Computed values

Q: What does hybrid DFT (HSE06) give for NaNbN2 (space group P2/c, no. 13)?
A: The calculated band gap is 2.24 eV.

Q: What does hybrid DFT (HSE06) give for GeAsS (space group C2/m)?
A: The calculated band gap is 0.94 eV.

Task: estimate the hybrid DFT (HSE06) result for K2In2SiS4 (space group P2_1, no. 4).
Answer: calculated band gap 2.44 eV

Q: What does r2SCAN+rVV10 give for AtCl4 (space group I4_1/amd, no. 141)?
A: The calculated band gap is 0.00 eV.